Simulation summary

crystal  symmetry  system  functional  enthalpy of solution of In [eV]  enthalpy of solution of In at saturation [eV]  change in supercell volume due to one In atom [Å^3]
Ir₃Si₂  P3̄m1  dilute In solute  r2SCAN  1.28  1.70  10.0
Hf₆NSc  C2/c  dilute In solute  r2SCAN  -0.59  1.25  -3.0
HfNZr₂  Cmc2₁  dilute In solute  r2SCAN  0.21  1.34  -1.1
CHfNb  Pmn2₁  dilute In solute  r2SCAN  2.68  3.46  -0.6
MoB₃ (molybdenum triboride)  R3̄m  dilute In solute  r2SCAN  4.32  4.32  7.7